Computed values

| crystal | symmetry | case | theory | result |
|---|---|---|---|---|
| Ba4TiP4 | P-43n | at 600 K | r2SCAN+rVV10 | frequency below which phonons contribute 50% of κL 27 cm^-1; frequency below which phonons contribute 90% of κL 43 cm^-1 |
| KFe2Se3 | Cmcm | at T = 300 K | DFT (r2SCAN) | cubic force at classical thermal amplitudes (% of harmonic) 22; percentage contribution of four-phonon processes to the scattering of heat-carrying phonons 34; tunnelling contribution as a percentage of thermal conductivity 19 |
| Ba3In2As4 | C2/c | - | r2SCAN+rVV10 | centroid of the Ba-projected phonon DOS 78 cm^-1; centroid of the In-projected phonon DOS 117 cm^-1; centroid of the As-projected phonon DOS 137 cm^-1 |
| MnCrF5 | C2/c | - | r2SCAN+U | average self-force constant of Mn 151 N/m; average self-force constant of Cr 459 N/m; average self-force constant of F 131 N/m |
| Er3GaS6 | Cmc2_1 | - | DFT (r2SCAN) | phonon free energy at 50 K 36 meV/atom; phonon free energy at 100 K 33 meV/atom; phonon free energy at 200 K 16 meV/atom; phonon free energy at 298 K -12 meV/atom; phonon free energy at 600 K -137 meV/atom; phonon free energy at 1000 K -362 meV/atom |
| Tl2Au4S3 | Pmmn | at T = 300 K | DFT (r2SCAN) | phononic part of the thermal conductivity for heat flow along the crystallographic a axis 0.78 W/(m K); lattice thermal conductivity along the b axis 0.29 W/(m K); lattice thermal conductivity κl in the c direction 0.36 W/(m K) |
| La2Au3GaAl4 | P-4m2 | - | DFT (r2SCAN) | ħω_ph at 50% of cumulative ρ(77 K) 9.7 meV |
| LaIrIn5 | P4/mmm | - | PBEsol+SOC | ħω_ph at 50% of cumulative ρ(77 K) 10 meV |